Calculated properties

Sr2SiCO6 in R32, #155, biaxially strained by +2% in the (0001) plane by PET-OMat-S (machine-learned potential) => lowest optical phonon at the zone centre (negative if imaginary) 95.41 cm⁻¹
CuPt-ordered Ga0.5Al0.5As, +3% strain along [0001], no Poisson relaxation by GGA-PBE => lowest optical phonon at the zone centre (negative if imaginary) 69.22 cm⁻¹
Al3NP2 in P3m1, #156 by revPBE => lowest optical phonon at the zone centre (negative if imaginary) 94.94 cm⁻¹
K2PdBr4 in P4/mmm, #123, at the lattice parameters of K2PdCl4 by GGA-PBEsol => lowest optical phonon at the zone centre (negative if imaginary) 66.80 cm⁻¹
Hf2N2S in P63/mmc by SevenNet-l3i5 (machine-learned potential) => lowest optical phonon at the zone centre (negative if imaginary) 45.59 cm⁻¹
Li3Ge in Fm-3m by PET-OMAD-S (machine-learned potential) => lowest optical phonon at the zone centre (negative if imaginary) 221.5 cm⁻¹
NiCl2, 2D sheet by GGA-PBE => lowest optical phonon at the zone centre (negative if imaginary) 160.0 cm⁻¹
Ba2CaZr3O9 in Cmmm, #65 by MACE-MPA-0 (machine-learned potential) => lowest optical phonon at the zone centre (negative if imaginary) -138.3 cm⁻¹
Ga2CCl2 in P-3m1 by rVV10 => lowest optical phonon at the zone centre (negative if imaginary) 55.94 cm⁻¹
rock-salt ScS, biaxially strained by +1% in the (001) plane by MACE-MPA-0 (machine-learned potential) => lowest optical phonon at the zone centre (negative if imaginary) 258.3 cm⁻¹
BaSnZr2O6 in Pmm2, #25 by GGA-PBEsol => lowest optical phonon at the zone centre (negative if imaginary) 41.74 cm⁻¹, mean electronic relative permittivity 5.453, long-wavelength refractive index (mean over directions) 2.335
WS2, 2D sheet, biaxially strained in plane by +3% by LDA => lowest optical phonon at the zone centre (negative if imaginary) 291.5 cm⁻¹
cubic InN, biaxially strained by -4.5% in the (001) plane by PET-OMAD-S+D3(BJ) (machine-learned potential) => lowest optical phonon at the zone centre (negative if imaginary) 470.9 cm⁻¹
IrCoNi2Si4 in Pm by GFN1-xTB (tight binding) (remark: doubtful: it relaxed to a cell whose proportions differ from the given one's by over 8%) => lowest optical phonon at the zone centre (negative if imaginary) 93.41 cm⁻¹
ZrSi3C2Ge2 in Cmm2, #35 by PET-OMAD-S (machine-learned potential) => lowest optical phonon at the zone centre (negative if imaginary) -53.16 cm⁻¹
Fe2CoMn in R-3m, #166 by PET-OMat-S (machine-learned potential) => lowest optical phonon at the zone centre (negative if imaginary) 110.1 cm⁻¹